{"compound": "pristine W(110)", "system": "reaction [C5H7O2]* + MoCl5 → Cl* + [C5H7O2]MoCl4* at a full inhibitor layer of acetylacetone (enol) (bound by Hacac → C5H7O2* + ½ H2; 2.7 per nm²), simulation cell cross-section 1.48 nm²", "method": "rev-vdW-DF2//r²SCAN+rVV10", "remark": "not checked against measurements; a lower path may exist; the top may be a constrained point on the way into the layer", "transition-state energy relative to the separated reactants [eV]": -0.40}
{"compound": "gaseous RuOF2", "system": "name: difluorooxoruthenium", "method": "PBE0-D3(BJ)//ωB97X-D3(BJ)", "remark": "not checked against measurements; a ground state's spin is unsure", "adiabatic IE [eV]": 10.50}